Task: estimate the HSE06 result for a C interstitial defect (C_{i}) in β-Si3N4 (space group P63/m, No. 176) (charge -1, spin 1/2, about Cs symmetry, nucleus: N with 1 C at 1.47 Å and 1 Si at 1.90 Å, part of the defect and with the most spin).
Answer: principal component of A(¹⁴N) with the smallest absolute value -12.8 MHz, ¹⁴N A-tensor eigenvalue of intermediate magnitude -14.5 MHz, ¹⁴N HFC tensor principal value of greatest magnitude 105 MHz and core spin-polarisation contribution to the ¹⁴N Fermi contact term -39.8 MHz

Task: estimate the HSE06 result for interstitial N in wurtzite GaN (space group P63mc) (charge +2, spin 1/2, about C1 symmetry, nucleus: N with 1 N at 1.18 Å and 2 Ga at 2.12 to 2.17 Å, part of the defect and with the most spin).
Answer: principal component of A(¹⁴N) with the smallest absolute value -12.2 MHz, ¹⁴N A-tensor eigenvalue of intermediate magnitude -14.4 MHz, ¹⁴N HFC tensor principal value of greatest magnitude 81.7 MHz and core spin-polarisation contribution to the ¹⁴N Fermi contact term -32.0 MHz

Task: estimate the HSE06 result for interstitial N (N_{i}) in aluminum nitride AlN (charge 0, spin 1/2, about Cs symmetry, nucleus: N with 4 Al at 1.86 to 1.91 Å, 2.8 Å from the atom with the most spin, mean of 2 alike).
Answer: principal component of A(¹⁴N) with the smallest absolute value 1.96 MHz, ¹⁴N A-tensor eigenvalue of intermediate magnitude 1.98 MHz, ¹⁴N HFC tensor principal value of greatest magnitude 4.82 MHz and core spin-polarisation contribution to the ¹⁴N Fermi contact term -0.75 MHz

Task: estimate the HSE06 result for a complex of a missing O atom and N on the O site (v_{O}–N_{O}) in sinoite (Si2N2O) (charge +2, spin 1/2, about Cs symmetry, nucleus: N with 3 Si at 1.71 to 1.73 Å, 2.67 Å from the atom with the most spin, mean of 2 alike).
Answer: principal component of A(¹⁴N) with the smallest absolute value 5.67 MHz, ¹⁴N A-tensor eigenvalue of intermediate magnitude 5.78 MHz, ¹⁴N HFC tensor principal value of greatest magnitude 14.9 MHz and core spin-polarisation contribution to the ¹⁴N Fermi contact term -2.81 MHz